Simulation summary

Na3VO4·3H2O (R3)
functional: r²SCAN
NN O–H separation: 0.99 angstrom
NN V–O separation: 1.70 angstrom
NN Na–O separation: 2.29 angstrom

ZnScInS4 (Imma)
functional: r²SCAN
NN Zn–S separation: 2.36 angstrom
NN Sc–S separation: 2.58 angstrom
NN In–S separation: 2.61 angstrom

LaCrSe3 (Pnma)
functional: r²SCAN
NN Cr–Se separation: 2.51 angstrom
NN La–Se separation: 3.10 angstrom

Mg4TiN4 (P-1)
functional: r²SCAN
NN Ti–N separation: 1.89 angstrom
NN Mg–N separation: 2.05 angstrom

Ca3RuO6 (R-3)
functional: r²SCAN
NN Ru–O separation: 1.92 angstrom
NN Ca–O separation: 2.30 angstrom

In2Ga4O9 (P-3c1)
functional: r²SCAN
NN Ga–O separation: 1.94 angstrom
NN In–O separation: 2.09 angstrom

LaBiO3 (R3c)
functional: r²SCAN
NN Bi–O separation: 2.20 angstrom
NN La–O separation: 2.38 angstrom

KLiSe (P4/nmm)
functional: r²SCAN
NN Li–Se separation: 2.64 angstrom
NN K–Li separation: 3.32 angstrom

chalcopyrite LiInSe2 (I-42d)
functional: r²SCAN+rVV10
NN Li–Se separation: 2.53 angstrom
NN In–Se separation: 2.59 angstrom

FeNF2 (C2/m)
functional: r²SCAN+U+rVV10
N–N nearest-neighbor distance: 1.09 angstrom
NN Fe–F separation: 2.01 angstrom

MgB9N (R-3m)
functional: r²SCAN
NN B–N separation: 1.52 angstrom
B–B nearest-neighbor distance: 1.69 angstrom
NN Mg–N separation: 2.09 angstrom

NaHgF3 (P2_13)
functional: r²SCAN
NN Na–F separation: 2.25 angstrom
NN Hg–F separation: 2.31 angstrom

CrB-type ScSi
functional: r²SCAN
Si–Si nearest-neighbor distance: 2.43 angstrom
NN Sc–Si separation: 2.77 angstrom

In2ZrBr6 (P4/mnc)
functional: r²SCAN+rVV10
NN Zr–Br separation: 2.62 angstrom
NN In–Br separation: 3.36 angstrom

CaTa4O8 (Cm)
functional: r²SCAN
NN Ta–O separation: 1.95 angstrom
NN Ca–O separation: 2.25 angstrom

K2Ca(CO3)2 (R-3m)
functional: r²SCAN
NN C–O separation: 1.29 angstrom
NN Ca–O separation: 2.31 angstrom
NN K–O separation: 2.82 angstrom